Computed values

At the PBEsol level, aluminum replacing nickel (Al_{Ni}) in L10 CuNi (1 out of 16) (remark: doubtful) shows a DOS within ~0.4 eV of EF of 0.974 states/eV per atom.
According to LDA, BaCaTiNbO6 [P4mm] has a DOS within ~0.4 eV of EF of 0.209 states/eV per atom.
At the PBEsol level, tin replacing silicon (Sn_{Si}) (site 4 of 4) in Ti3MoSi4 [Pm] (25% Sn doping) shows a DOS within ~0.4 eV of EF of 0.641 states/eV per atom.
At the vdW-DF level, neutral antisite selenium on the sulfur sublattice (Se_{S}) (site 1 of 3) in NbWS3Se [P3m1] (24-atom supercell) (remark: doubtful) shows a DOS within ~0.4 eV of EF of 0.388 states/eV per atom.